| crystal | symmetry | functional | result |
|---|---|---|---|
| Ni15O16 | R-3m, No. 166 | r2SCAN+U | net magnetization 0.0 μB/atom |
| Sr3Rh7Cu2 | R-3m | r2SCAN | ρ × λ (worst axis) 22.4 ×10⁻¹⁶ Ω m² |
| LuCu2Si2 | I4/mmm | r2SCAN | mean Bader charge on lutetium atoms 1.68 e; mean Bader charge on copper atoms -0.32 e; mean Bader charge on silicon atoms -0.52 e |
| Ag2PS5 | Cm, No. 8 | r2SCAN+rVV10 | reflectance at 450 nm 19 %; reflectance at 550 nm 21 %; reflectance at 633 nm 18 %; reflectance at 650 nm 18 % |